Computed values

[the study of doping limits (r2SCAN, against HSE06's band edges)] In3AlAs4 (P-43m): p-type Fermi-level pinning energy above the valence-band maximum = -0.36 eV, CBM energy minus n-type Fermi-level pinning energy = -0.88 eV
[the study of doping limits (r2SCAN, against HSE06's band edges)] InGaN2 (Pna21, orthorhombic): p-type Fermi-level pinning energy above the valence-band maximum = 0.13 eV, CBM energy minus n-type Fermi-level pinning energy = -1.89 eV
[the study of doping limits (r2SCAN+rVV10, against HSE06's band edges)] B2AsP (P3m1, trigonal): p-type Fermi-level pinning energy above the valence-band maximum = -1.35 eV, CBM energy minus n-type Fermi-level pinning energy = -0.05 eV
[the study of doping limits (r2SCAN, against HSE06's band edges)] ZnSnGeO5 (Pnnm): p-type Fermi-level pinning energy above the valence-band maximum = 1.29 eV, CBM energy minus n-type Fermi-level pinning energy = -0.69 eV
[the study of doping limits (r2SCAN, against HSE06's band edges)] silicon ditelluride (I-43m, cubic): p-type Fermi-level pinning energy above the valence-band maximum = -0.07 eV, CBM energy minus n-type Fermi-level pinning energy = 0.27 eV, max(n-type doping limit below CBM, p-type doping limit above VBM) = 0.27 eV
[the study of doping limits (r2SCAN, against HSE06's band edges)] Ca8Ta16O31 (Pm, monoclinic): p-type Fermi-level pinning energy above the valence-band maximum = -1.14 eV, CBM energy minus n-type Fermi-level pinning energy = 1.51 eV
[the study of doping limits (r2SCAN+rVV10, against HSE06's band edges)] Zr4SeS7 (P3m1, trigonal): p-type Fermi-level pinning energy above the valence-band maximum = 0.63 eV, CBM energy minus n-type Fermi-level pinning energy = -0.80 eV
[the study of doping limits (r2SCAN, against HSE06's band edges)] GaSbO4 (I41md): p-type Fermi-level pinning energy above the valence-band maximum = 1.69 eV, CBM energy minus n-type Fermi-level pinning energy = -0.73 eV
[the study of doping limits (r2SCAN+rVV10, against HSE06's band edges)] Ge4As2Te7 (R-3m): p-type Fermi-level pinning energy above the valence-band maximum = -0.18 eV
[the study of doping limits (r2SCAN+rVV10, against HSE06's band edges)] indium monotelluride (P-6m2, hexagonal): p-type Fermi-level pinning energy above the valence-band maximum = -0.70 eV
[the study of doping limits (r2SCAN+rVV10, against HSE06's band edges)] B4AsP3 (P63mc, hexagonal): p-type Fermi-level pinning energy above the valence-band maximum = -1.27 eV, CBM energy minus n-type Fermi-level pinning energy = -0.36 eV
[the study of doping limits (r2SCAN, against HSE06's band edges)] Pr2GaIrO6 (P21/c, monoclinic): p-type Fermi-level pinning energy above the valence-band maximum = -1.56 eV, CBM energy minus n-type Fermi-level pinning energy = 2.05 eV
[the study of doping limits (r2SCAN+rVV10, against HSE06's band edges)] TiSi2P4 (R3m, rhombohedral): p-type Fermi-level pinning energy above the valence-band maximum = -0.03 eV, CBM energy minus n-type Fermi-level pinning energy = -1.69 eV
[the study of doping limits (r2SCAN+rVV10, against HSE06's band edges)] Cu2GeTeSe2 (Cc, monoclinic): p-type Fermi-level pinning energy above the valence-band maximum = -0.51 eV, CBM energy minus n-type Fermi-level pinning energy = 0.28 eV
[the study of doping limits (r2SCAN, against HSE06's band edges)] rock-salt barium telluride (Fm-3m, cubic): p-type Fermi-level pinning energy above the valence-band maximum = -0.37 eV, CBM energy minus n-type Fermi-level pinning energy = -1.50 eV, max(n-type doping limit below CBM, p-type doping limit above VBM) = -0.37 eV
[the study of doping limits (r2SCAN+rVV10, against HSE06's band edges)] CsAgTe (P-1, triclinic): p-type Fermi-level pinning energy above the valence-band maximum = 0.23 eV, CBM energy minus n-type Fermi-level pinning energy = 0.88 eV, min(n-type doping limit below CBM, p-type doping limit above VBM) = 0.23 eV
[the study of doping limits (r2SCAN, against HSE06's band edges)] Sc2(CN2)3 (R-3c): p-type Fermi-level pinning energy above the valence-band maximum = 1.83 eV, CBM energy minus n-type Fermi-level pinning energy = 0.68 eV
[the study of doping limits (r2SCAN, against HSE06's band edges)] PdAu2O4 (Fddd, orthorhombic): p-type Fermi-level pinning energy above the valence-band maximum = 1.13 eV, CBM energy minus n-type Fermi-level pinning energy = 0.37 eV, min(n-type doping limit below CBM, p-type doping limit above VBM) = 0.37 eV
[the study of doping limits (r2SCAN, against HSE06's band edges)] Al8P2S9 (C2): p-type Fermi-level pinning energy above the valence-band maximum = 0.99 eV, CBM energy minus n-type Fermi-level pinning energy = 0.37 eV
[the study of doping limits (r2SCAN+rVV10, against HSE06's band edges)] half-Heusler HfPdSn: p-type Fermi-level pinning energy above the valence-band maximum = -0.74 eV, CBM energy minus n-type Fermi-level pinning energy = -0.73 eV
[the study of doping limits (r2SCAN, against HSE06's band edges)] half-Heusler TaRuSb: p-type Fermi-level pinning energy above the valence-band maximum = -0.09 eV, CBM energy minus n-type Fermi-level pinning energy = -0.17 eV
[the study of doping limits (r2SCAN, against HSE06's band edges)] Li4CdGe2TeSe6 (Cc, monoclinic): p-type Fermi-level pinning energy above the valence-band maximum = 0.97 eV, CBM energy minus n-type Fermi-level pinning energy = 0.99 eV, min(n-type doping limit below CBM, p-type doping limit above VBM) = 0.97 eV
[the study of doping limits (r2SCAN+rVV10, against HSE06's band edges)] Rb8PbBr7 (P-43m, cubic): p-type Fermi-level pinning energy above the valence-band maximum = -0.06 eV, CBM energy minus n-type Fermi-level pinning energy = -0.30 eV
[the study of doping limits (r2SCAN+rVV10, against HSE06's band edges)] Ge2TeSe (R3m): p-type Fermi-level pinning energy above the valence-band maximum = -0.48 eV, CBM energy minus n-type Fermi-level pinning energy = 0.58 eV